Calculated properties

The reaction O-BiCl2* + Sb(SiMe3)3 → O-BiCl(Sb(SiMe3)2)* + SiMe3Cl (ligand swap with a co-reactant; following O-H* + BiCl3 → O-BiCl2* + HCl; the grafted Bi is bonded to one O of the surface) on α-cristobalite SiO2(101) with 4.9 single silanols per nm² (1.63 nm² cell) was studied in transition-state theory on r²SCAN+rVV10 (remark: not checked against measurements), where its log k (base 10, s⁻¹) referenced to the adsorbed state, T = 100 °C equals -0.4, its log k (base 10, s⁻¹) referenced to the adsorbed state, T = 200 °C equals 2.3, its log k (base 10, s⁻¹) referenced to the adsorbed state, T = 300 °C equals 4.0 and its log k (base 10, s⁻¹) referenced to the adsorbed state, T = 400 °C equals 5.2.